Simulation summary

Task: estimate the r²SCAN+rVV10 result for the band of the bend of OH bonded to Si (mixed with the Si-O stretch of OH bonded to Si; motion of the slab's own bonds; the lower in wavenumber of 2 such; one mode per cell) at the reacting site after the step O-Ru(C5H5)* + H2O → O-Ru(OH)* + CpH (earlier: RuCp2 binds at O-H and loses Cp as CpH) on α-cristobalite SiO$_2$(101) with a single-silanol density of 4.9 nm⁻² (1.6 nm² surface cell) (remark: such values missed their lab check in r2SCAN+rVV10; the product may have lower forms).
Answer: harmonic wavenumber 892 cm^-1